DFT results

InHfF5 in Cmcm
functional: HSEsol
total magnetic moment per atom: 0.00 μB per atom

Cd$_{5}$CuRh$_{4}$ in P4/m, No. 83
functional: r²SCAN
total magnetic moment per atom: 0.00 μB per atom

NiPrAs$_{2}$ in P4/nmm, No. 129
functional: GGA-PBEsol
remark: 4f moments left out
total magnetic moment per atom: 0.00 μB per atom

AlB3O6 in P63/mmc
functional: r2SCAN+rVV10
total magnetic moment per atom: 0.00 μB per atom

BaMn15S16 in Cm
functional: r²SCAN
total magnetic moment per atom: 0.16 μB per atom

Hf$_{3}$RbN$_{4}$ in R3m, No. 160
functional: GGA-PBEsol
total magnetic moment per atom: 0.00 μB per atom

Sr$_{3}$SiC$_{2}$O$_{4}$ in Pnma, No. 62
functional: r²SCAN
total magnetic moment per atom: 0.00 μB per atom

TcHg$_{23}$Mg$_{8}$Se$_{32}$ in P$\bar{4}$2m, No. 111
functional: r2SCAN+rVV10
remark: the magnetic order is undecided
total magnetic moment per atom: 0.00 μB per atom